crystal & space group & system & theory & remark & result \\
\hline
(101̄0)-oriented AlN whose outermost Al atoms each carry one NH₂ and whose outermost N atoms each carry one H & - & N atom (in C2H8AlN2; bonded to 2 H and N; accepting an H bond from N) of the adsorbed product of the step N-AlEt2* + N2H4 → N-AlEt(NHNH2)* + C2H6 (earlier: AlEt3 monomer binds at N-H and loses Et as C2H6), coverage 1.08 per nm² & HSE06 ΔSCF on r2SCAN+rVV10 geometries & its lab check passed, but had no case like this; the product may have lower forms & BE(N 1s) relative to E_vac of the surface prior to adsorption (single-line experimental calibration) 404.08 eV; N 1s chemical shift referenced to the substrate's own N 1s line 3.14 eV \\
scission of surface-bound Co(CH₂CHCH₂)(CO)₂ into surface-bound Co(CO)₂ and CH₂CHCH₂ on the Co/Si termination of CoSi₂(110) & - & - & rev-vdW-DF2 & this method missed its lab check; the barrier may be too low, as DFT didn't follow the whole path & Ea from the adsorbed reactant 0.70 eV \\
gaseous ZnH(OH) & - & name: hydrido(hydroxo)zinc & binary-encounter-Bethe (BEB) theory on Hartree-Fock orbitals with an ωB97M-V threshold & not checked against measurements & kiz (Maxwellian, Te = 2 eV) 8.5e-17 m³/s \\
step Ru(acac)3* → Ru(acac)2* + acac* on the (0001) face of ruthenium precovered by 5.7 CO adsorbates per nm² & - & 1.59 nm² cell, acac: acetylacetonate & harmonic transition-state theory on RPBE//rev-vdW-DF2 & the path may rise further; any barrier to entering the layer is left out; only an estimate, as no saddle converged; may be too fast, as any rise to the separated fragments isn't counted & common logarithm of the reaction probability per surface collision from the gas phase at 300 °C, layer blocking not included -47.1 \\
GaAl7N8 & Cm & interstitial Pt, an ordered alloy & DD-RSH-CAM & a lower state may be missing; spin-orbit coupling matters here, and is left out; less sure for a partly filled d or f shell; a charge may not be stable; this method missed its lab check & (-1/-2) CTL above the VBM 5.31 eV; (-1/-2) CTL below the CBM 0.68 eV \\
oxidation of the Si-H bond of Si(OSiH₃)(SiH₃)₂-H by H₂O₂ in aqueous HF-containing solution, Si(OSiH₃)(SiH₃)₂-H modelling native SiOx on Si & - & 3 further explicit waters, etchant at 1 mol/L, its parts already together, multistep oxidation & LC-ωPBE-D3(BJ)/SMD//B3LYP-D4 & this method missed its lab check & G_rel of the reactant complex (RC) at 25 °C, with the infinitely separated reactants set to zero 25.9 kJ/mol; ΔG(separated reactants → TS1) for Si-O formation with 3 H transfers at 25 °C 74.2 kJ/mol; G(adduct intermediate) − G(separated reactants) at 25 °C 74.0 kJ/mol; Gibbs free energy of TS2 (H–O formation, Si–H and O–O cleavage, H transfer) relative to the separated reactants at 25 °C 127.8 kJ/mol; ΔG(separated reactants → product complex) at 25 °C -422.8 kJ/mol \\
Al monomer at an A step (square microfacet) on Zr(0001) & - & - & RPBE & the same calculation in r2SCAN+rVV10 missed its lab check on metal adatoms; the slab's magnetism may be an artefact & adatom adsorption energy at the lower step edge, referenced to the isolated atom (negative if bound) -3.820 eV \\
c-In₂O₃ & - & complex formed by a Zn atom occupying an In lattice site and a Si atom occupying an In lattice site, charge 0, on the In site with 6 O at 2.13 to 2.23 Å, atom: Si with 4 O at 1.65 to 1.70 Å, part of the defect & r2SCAN & - & Si Bader charge q (ground state) 3.18 e \\
hydroxylated monoclinic HfO₂(1̄11) slab carrying 2.3 bridging and 2.3 terminal OH groups per square nanometer & - & gain peak (mostly the antisymmetric deformation of CH3 bonded to C) in the infrared difference spectrum (after less before, reacting groups only, field normal to the surface, 20 cm-1 line width) of the step O-H* + Ru(EtCp)(dmpd) → O-Ru(EtCp)* + Hdmpd (dmpd = 2,4-dimethylpentadienyl), 1.3 nm² cell & r2SCAN+rVV10 & such values missed their lab check in r2SCAN+rVV10; the product may have lower forms & harmonic vibrational frequency 1488 cm-1 \\
CH₂CHCHCH on Rh(100) & - & - & rev-vdW-DF2 & this method missed its lab check & formation energy (reference species: CH₄(g), H₂(g)) 2.58 eV \\
B3-type Zn₀.₆₇Mg₀.₃₃O:Y with cation-site occupancies of 12.5% Y and 6.25% compensating vacancies & - & stress-free, one quasi-random Zn23Mg16Y6O48 cell & PBEsol & not checked against measurements & lattice parameter a 4.593 Å \\
tantalum carbide (TaC) & Fm3̄m & P bound to the C vacancy & r2SCAN+rVV10 on rescaled r2SCAN geometries & not checked against measurements; the small cell strains the interstitial, raising its energy & log₁₀(N_vac/N_host) for a trapped P fraction of 0.5 at T = 100 °C -74.7; log₁₀(N_vac/N_host) for a trapped P fraction of 0.5 at T = 400 °C -41.0; log₁₀(N_vac/N_host) for a trapped P fraction of 0.5 at T = 800 °C -25.3 \\